With DFT (PBEsol), we obtain for the band of the Si-N stretch of NH2 bonded to Si (mixed with the motion of the slab's own bonds; 4 modes per cell) at the reacting site before the step N-H* + MoF6 → N-MoF5* + HF on β-Si$_3$N$_4$(0001) functionalized with NH$_2$ at 6.0/nm² and NH at 6.0/nm² (cell area 1.5 nm²) (remark: such values missed their lab check in r2SCAN+rVV10) a harmonic wavenumber (intensity-weighted mean) of 822 cm-1. With DFT (PBEsol), we obtain for the band of the O-H stretch of OH bonded to Si (2 modes per cell) at the reacting site before the step O-H* + SiH2I2 → O-SiH2I* + HI on α-cristobalite SiO$_2$(101) surface with 4.9 single silanol groups per nm² (cell area 1.6 nm²) (remark: such values missed their lab check in r2SCAN+rVV10) a harmonic wavenumber (intensity-weighted mean) of 3588 cm-1. Calculations on the band of the antisymmetric deformation of CH3 bonded to Si (6 modes per cell) at the reacting site after the step Si-H* + SiMe3(NMe2) → Si-SiMe3* + HNMe2 on H-terminated Si(100)-(2×1) (one H per dimer atom) (cell area 1.2 nm²) with r2SCAN+rVV10 (remark: the product may have lower forms) yield a harmonic wavenumber (intensity-weighted mean) of 1436 cm-1 and a harmonic wavenumber with D in place of H of 1037 cm-1. With r2SCAN meta-GGA, we obtain for the N$_{\mathrm{i}}$–O$_{\mathrm{i}}$ center in 4H-SiC (P6$_3$mc, no. 186) (4H polytype, charge -1, Cs symmetry, local vibrational mode: the 2nd highest of 5) a harmonic wavenumber of 1076 cm-1, a harmonic wavenumber (¹⁵N in place of ¹⁴N at the defect's N) of 1061 cm-1, a harmonic wavenumber (¹⁸O in place of ¹⁶O at the defect's O) of 1072 cm-1 and a harmonic wavenumber (¹³C in place of ¹²C at a C 1.42 Å from the defect's N) of 1062 cm-1.